Compound & Symmetry & Case & Functional & Remark & Result \\
\hline
substitutional Re on the S site in freestanding 2H-MoS$_{2}$ monolayer & - & - & rev-vdW-DF2 & not checked against measurements & formation energy when neutral (from hcp Re and α-S) 6.33 eV \\
cubic Laves phase Al2Lu & Fd-3m & - & r2SCAN + SOC + Boltzmann transport & the same calculation in r2SCAN missed its lab check & electron mean free path at 295 K, as ρλ over the phonon-limited resistivity 6.82 nm; current-weighted electron mean free path at 295 K 8.00 nm \\
the gas-phase dissociative ionization e⁻ + SeO2Br → SeOBr⁺ + O + 2 e⁻ & - & - & PBE0-D3(BJ)//ωB97X-D3(BJ) & not checked against measurements & thermochemical threshold energy at 0 K 11.87 eV \\
B33 NiZr & - & r2SCAN-relaxed structure, a < c < b & PBEsol + Boltzmann transport with a constant mean free path & not checked against measurements; the lattice has imaginary phonons at 295 K in one or more functionals & transverse orbital magnetoresistance Δρ/ρ (averaged over three axes, with field times mean free path at 100 T nm) 1.1 %; transverse orbital magnetoresistance Δρ/ρ (averaged over three axes, with field times mean free path at 1000 T nm) 32 %; longitudinal orbital magnetoresistance Δρ/ρ (averaged over three axes, with field times mean free path at 100 T nm) 0.56 %; longitudinal orbital magnetoresistance Δρ/ρ (averaged over three axes, with field times mean free path at 1000 T nm) 14 % \\
a-SiCN:H (39 at.% H, Si$_{36}$N$_{22}$C$_{28}$H$_{54}$) & - & reaction Si-C + HCl → Si-Cl + H-C of one molecule with one Si-C bond, single typical site: bond length 1.87 Å, Si under attack with 1 N and 3 C neighbors, departing C with 2 H and 2 Si neighbors and angles to the bond of 105°, 113° and 117° & transition-state theory on r2SCAN+rVV10 & not checked against measurements; the glass is a bond-switching model; the highest of 2 saddles; no tunnelling or back reaction & log10 of the prefactor in s⁻¹ (including the zero-point term, 900 °C) 10.7 \\
unsupported 8-cation-layer (001) slab cleaved from ferroelectric o-Hf$_{0.5}$Zr$_{0.5}$O$_{2}$ (Pca21) & - & [001] polar axis, Hf and Zr on alternating atomic planes, coverage per 26 Å² of 1 OH⁻ (positive face) and 1 H⁺ (negative face) & PBEsol on r2SCAN+rVV10 geometries & not checked against measurements; rough, as the bare film leaves this phase & energy change from the bare film (per pair of charges put on the faces, taking up H2O, negative if favorable) -1.429 eV \\
reaction CF$_{2}$Br(g) + e⁻ → CFBr⁻(g) + F(g) & - & - & CCSD(T)//ωB97X-D3(BJ) & not checked against measurements & thermochemical threshold energy at 0 K 2.67 eV \\
Ni & Fm-3m & interstitial N, ferromagnetic, most stable site, N next to 6 Ni, N taken from NH3 with release of H2 & PBEsol on rescaled RPBE geometries & the same calculation in RPBE missed its lab check on heats of solution & solution energy (without zero-point energy) 1.66 eV; solution energy (with zero-point energy from RPBE) 1.25 eV \\
low-density amorphous InGaZnO$_{4}$ (4.75 g/cm³) & - & In atom (neighbours O at 2.09, 2.11, 2.12 and 2.22 Å; nearest metal Ga at 3.08 Å; 1.76 Å from the defect) at an O vacancy (charge +1; the missing O was bonded to 1 In and 2 Ga; nearest metals In at 1.8 Å, Ga at 1.8 Å, Ga at 2.8 Å, Ga at 3.2 Å and Zn at 3.6 Å) & HSE06 on r2SCAN geometries & not checked against measurements; a learned potential made the glass; this method's Ga and In couplings were 30 to 70% too small in two measured radicals; the isotropic part lacks core polarization; this form is never the stable one in HSE06 & isotropic ¹¹⁵In hyperfine coupling 1482 MHz; principal ¹¹⁵In hyperfine value (smallest in size) 1428 MHz; principal ¹¹⁵In hyperfine value (middle in size) 1433 MHz; principal ¹¹⁵In hyperfine value (largest in size) 1586 MHz \\
the gas-phase dissociation RhCp(CO)(OH2)⁺ → RhCp(OH2)⁺ + CO & - & - & ωB97M-V//ωB97X-D3(BJ) & not checked against measurements & dissociation energy at 0 K 1.52 eV \\
gas-phase reaction CoCl2(tmeda) → CoCl(tmeda) + Cl & - & tmeda: tetramethylethylenediamine & a collision-limit estimate on ωB97M-V//PBE0-D3(BJ) & not checked against measurements & log10 of an upper bound on the high-pressure rate constant in s⁻¹ (200 °C) -29.0; log10 of an upper bound on the high-pressure rate constant in s⁻¹ (300 °C) -20.9; log10 of an upper bound on the high-pressure rate constant in s⁻¹ (400 °C) -15.3 \\
one Ca atom on free-standing monolayer 1H-MoS2 with a 21.8° tilt boundary of pentagons and heptagons, with S-S bonds & - & where it lands, in a periodic sheet of 120 atoms & r2SCAN+rVV10 & the cell has a second, opposite boundary; the spin state depends on the k-mesh & highest filled level relative to the vacuum (on the atom's side) -4.95 eV; lowest empty level relative to the vacuum (on the atom's side) -4.89 eV \\
wurtzite aluminum nitride & P6$_{3}$mc & Ge$_{\mathrm{Al}}$, charge 0, spin 1/2, about Cs symmetry, nucleus: Al with 4 N at 1.89 to 1.90 Å, 5.22 Å from the atom with the most spin, mean of 2 alike & DD-PBE0 on HSE06 geometries & this charge is never the stable one; the isotropic part lacks core polarization & isotropic ²⁷Al hyperfine coupling a 10.7 MHz; axial ²⁷Al hyperfine coupling b (A∥ = a + 2b) 0.40 MHz \\
amorphous 1:1:2 indium-gallium-zinc oxide & - & O atom (bonded to 2 In and 2 Zn; to 2 In and 1 Zn without the defect; 2.89 Å from the defect) at an O vacancy (charge +2; the missing O was bonded to 2 In and 2 Zn; nearest metals Zn at 2.0 Å, In at 2.4 Å, In at 2.4 Å, Zn at 3.0 Å and Ga at 3.4 Å) & HSE06 on r2SCAN geometries & such values missed their lab check; a learned potential made the glass; includes a lasting rearrangement of the glass & quadrupole coupling C_Q of ¹⁷O -2.31 MHz \\
gas-phase reaction Mn(CO)4 → Mn(CO)3 + CO & - & - & PBE0-D3(BJ) & a ground state's spin is unsure & Mn-C distance to the leaving ligand in the reactant 1.845 Å; total Wiberg-Mayer bond order to the leaving ligand 0.83; relaxed force constant of the bond that breaks 236 N/m; Bader charge on the leaving ligand in the reactant -0.23 e; electronic dissociation energy to unrelaxed fragments 174 kJ/mol \\
amorphous HfO$_{2}$ surface with OH at an areal density of 6.7 nm⁻² & - & Si atom (bonded to O and 3 C) of intact adsorbed SiMe3(OEt), adsorbate coverage of 0.84 per nm² & HSE06 ΔSCF on r2SCAN+rVV10 geometries & not checked against measurements; one small patch, and a learned potential made the glass & core-level Si 2p3/2 binding-energy shift (relative to Si bonded to O and 3 C in gaseous SiMe3(OEt)) -0.41 eV \\
a-InZnO (In:Zn = 1:1) & - & O atom (bonded to 2 In and 2 Zn; 3.53 Å from the defect) at an O vacancy (charge 0; the missing O was bonded to 3 In and 1 Zn; nearest metals Zn at 1.9 Å, In at 2.1 Å, In at 2.2 Å, In at 2.7 Å and Zn at 3.3 Å) & HSE06 on r2SCAN geometries & such values missed their lab check; a learned potential made the glass; the structure isn't a minimum in HSE06; it may ionize in a larger cell & quadrupole coupling C_Q of ¹⁷O -1.90 MHz \\
gas-phase dissociative ionization e⁻ + GeMe3(OSiH3) → GeMe3⁺ + SiH3O + 2 e⁻ & - & - & B2GP-PLYP-D3(BJ)//ωB97X-D3(BJ) & not checked against measurements & thermochemical threshold energy at 0 K 11.17 eV \\
rupture of the Si–N linkage of Si(NHSiH$_{3}$)$_{2}$F-NHSiH$_{3}$, a molecular model of silicon nitride, by F⁻ together with NH$_{4}$⁺ in aqueous medium & - & 1 M pre-complexed etchant, +3 explicit H2O, associative route & ωB97M-V/SMD//B3LYP-D4 & this method missed its lab check; ωB97M-V's Si-N barriers are far below those from measured etch rates & Gibbs energy barrier at 25 °C (largest rise from the reactants or any minimum reached first) 42.7 kJ/mol; log10 of the Eyring rate per bond in s⁻¹ (25 °C, 1 mol/L of preassociated etchant) 5.3 \\
otherwise H-covered Si(001)-2×1 & - & gain peak (mostly the symmetric C-H stretch of CH3 bonded to Ge) in the infrared difference spectrum (after less before, reacting groups only, field normal to the surface, 20 cm-1 line width) of the step SiH3CH3(g) → SiH3* + CH3* (at the two atoms of one dimer (bare Ge and bare Ge)), 2.4 nm² cell & r2SCAN+rVV10 & not checked against measurements; this method's intensities are noisy on Si and Ge, and weak ones by twofold or more; the product may have lower forms & infrared intensity gained (per cell, as that of one line of the same height) 2.4 km/mol \\
gold & Fm-3m & Ag$_{\mathrm{Au}}$ & LAK + defect scattering theory & spin-orbit coupling would change it & residual resistivity in the dilute limit 0.347 μΩ cm per at.% \\
aqueous oxidation of the Si-H bond of Si(OSiH3)3-H (a cluster model of silicon's native oxide) by H2O2 with H3O⁺ & - & 3 additional explicit water molecules, 1 M preassociated etchant, stepwise oxidation & ωB97M-V/C-PCM//B3LYP-D4 & this method missed its lab check; the change with temperature is unreliable & log10 of the Eyring rate per bond in s⁻¹ (80 °C, 1 mol/L of preassociated etchant) -7.0 \\
single Ta adatom on a free-standing h-BN monolayer containing a single N vacancy & - & as adsorbed, bottom-side approach & r2SCAN+rVV10 & this method missed its lab check & height above the sheet's mid-plane -1.82 Å \\
extra Ga atom in hydrogenated amorphous silicon carbide (SiC:H) with 42% H & - & defect charge 0, ensemble average over cells & DD-PBE0 on r2SCAN geometries & not checked against measurements; the glass is a bond-switching model; charge or spin leaves the guest in some cells & barrier to migrate 10 Å from its lowest site 2.14 eV \\
an isolated pair of neutral C and N atoms & - & lowest electronic state found, head-on collision, by centre-of-mass energy & scalar-relativistic ωB97M-V & not checked against measurements & distance of closest approach (at 1 eV) 0.879 Å; distance of closest approach (at 3 eV) 0.857 Å; distance of closest approach (at 10 eV) 0.799 Å; distance of closest approach (at 30 eV) 0.701 Å; distance of closest approach (at 100 eV) 0.542 Å; distance of closest approach (at 300 eV) 0.3578 Å \\
substitutional nitrogen impurity (N_O) in an amorphous oxide of In and Ga in the atomic ratio 1:1 & - & at an O site with original Ga–O bond lengths of 1.85, 1.88 and 2.04 Å & r2SCAN & a learned potential made the glass; not checked against measurements, and a related check on crystals missed; a single hole may be bound too weakly; one site in one model & effective correlation energy U -0.46 eV \\
methylated amorphous SiO2 (a model of SiOCH), with 2.8 Si-CH3 and 1.4 OH per nm², carrying the product of O-H* + Ru(C6H6)(chd) → O-Ru(C6H6)(chd·H)* & - & reaction Ru(C6H6)(chd·H)* + H2 → Ru(chd·H)(H2)* + C6H6 (with further changes of bonds), 1.45 nm² cell, gas at 10 Pa & transition-state theory on r2SCAN+rVV10 & not checked against measurements; a lower path may exist; one patch of a glass that a learned potential made; the slab may have a lower form & Arrhenius activation energy of the reaction from the adsorbed state (250 °C) 1.15 eV; log10 of the prefactor of the reaction from the adsorbed state in s⁻¹ (250 °C) 12.2; log10 of the rate constant of the reaction from the adsorbed state in s⁻¹ (250 °C) 1.2; log10 of the reaction probability per collision (250 °C) -11.9 \\
2D NbOCl$_{2}$ (monolayer, NbOI$_{2}$ prototype) & - & relaxed from an initially polar configuration at a biaxial strain of +2% & HSE06 on r2SCAN+rVV10 geometries & not checked against measurements & calculated band gap 1.97 eV \\
gaseous Mo(CO)4(N2) & - & name: tetracarbonyl(dinitrogen)molybdenum & ωB97M-V//ωB97X-D3(BJ) & - & Mo 4d share of the orbital emptied by vertical ionization 69 %; O 2p share of the orbital emptied by vertical ionization 16 %; C 2p share of the orbital emptied by vertical ionization 9 %; root-mean-square radius of the orbital emptied by vertical ionization 1.8 Å \\
reaction Mo(N(CH3)2)4(g) + 4 O2(g) → Mo(s) + 8 CO(g) + 12 H2(g) + 2 N2(g) & - & - & CCSD(T) with measured sublimation enthalpies & - & reaction enthalpy at 298 K -10.81 eV \\
the reaction HCHO* → HCO* + H* on Ir(111) precovered with 3.9 CH per nm² & - & 1.03 nm² cell & harmonic transition-state theory on RPBE//rev-vdW-DF2 & any barrier to entering the layer is left out; the saddle is mainly another motion than the bond's breaking & log10 of the reaction probability per collision from the gas (300 °C, if the layer doesn't block it) -6.1 \\
amorphous Si$_{3}$N$_{4}$ bearing 4.3 NH$_{2}$ and 4.3 NH nm⁻² compared with amorphous SiO$_{2}$ bearing 4.1 OH nm⁻² & - & initial uptake of MoCl5 after the inhibitor acetic acid (100 Pa; a layer with a one-molecule gap in each cell wherever it stays), under 10 Pa of precursor & transition-state theory on HSE06-D3(BJ)//r2SCAN+rVV10 (no better than guessing on published processes) & r2SCAN+rVV10 missed its lab check on sticking probabilities; first steps on ideal surfaces, not a film's selectivity; one patch of a glass that a learned potential made; the slab has a lower form; this approach missed its lab check on selectivity; uptake on Si3N4 is rough & log10 of the uptake rate on Si3N4 over that on SiO2 (250 °C) 5.9 \\